Calculated properties

Within HSE06, MgNiTh₂N₄ (Pmm2) (+1.5% shear, axes [001] and [100]) (remark: doubtful) is found to have a calculated bandgap energy of 0.85 eV.